Q: What does PET-MAD-S 1.6 (machine-learned potential) give for orthorhombic Hf₃TiC₃N (space group Amm2, orthorhombic)?
A: The bulk modulus B is 224 GPa.

Task: estimate the TM result for HfFe2Al (space group P4/mmm) (P4/mmm order with 33% unlike pairs).
Answer: density of states within about 0.4 eV of the Fermi energy 1.163 states/eV per atom and max. atomic spin moment ms 0.200 Bohr magnetons

Task: estimate the MACE-MPA-0 (machine-learned potential) result for tetragonal CsCd₄Bi₃ (space group P4/mmm, tetragonal).
Answer: bulk modulus B 14 GPa

Q: What does HSE06 give for orthorhombic VTe₅ (space group Cmcm, orthorhombic)?
A: The net magnetic moment μ is 0.17 Bohr magnetons per atom.